the transition state in the aqueous cleavage of the Ge-H bond of GeH2(GeH3)-H (a cluster model of germanium) by water (helped by H3PO4) (3 further explicit waters, etchant at 1 mol/L, direct path with no adduct; at this point: Ge-O forms, Ge-H breaks and 2 H transfers) was studied in ωB97M-V/SMD//B3LYP-D4, where its Ge-H Wiberg bond order (bond to the leaving group) equals 0.41, its intrinsic atomic orbital charge on the central Ge equals 0.49 e, its intrinsic atomic orbital charge on the leaving H equals -0.15 e and its Ge-O Wiberg bond order (forming bond) equals 0.25.
the transition state in the aqueous cleavage of the Ge-H bond of GeH2(GeH3)-H (a cluster model of germanium) by water (helped by NH3) (3 further explicit waters, etchant at 1 mol/L, direct path with no adduct; at this point: Ge-O forms, Ge-H breaks and H transfer) was studied in ωB97M-V/SMD//B3LYP-D4, where its Ge-H Wiberg bond order (bond to the leaving group) equals 0.23, its intrinsic atomic orbital charge on the central Ge equals 0.59 e, its intrinsic atomic orbital charge on the leaving H equals -0.33 e and its Ge-O Wiberg bond order (forming bond) equals 0.57.